At the HSE06+SOC level, electrons in trigonal La6Al2GeS14 (P3) shows a thermoelectric power (TEP) at 600 K with doping of 1e+18 per cubic centimetre of -663 μV K⁻¹, a thermoelectric power (TEP) at 600 K with doping of 1e+19 per cubic centimetre of -465 μV K⁻¹, a thermoelectric power (TEP) at 600 K with doping of 1e+20 per cubic centimetre of -272 μV K⁻¹ and a thermoelectric power (TEP) at 600 K with doping of 1e+21 per cubic centimetre of -93 μV K⁻¹.